DFT results

At the DFT (LDA) level, Co$_2$GaBiO$_6$ [R3] (remark: not the ground state; doubtful: it includes the strain energy of another functional's geometry) shows a formation energy of -1.53 eV/atom.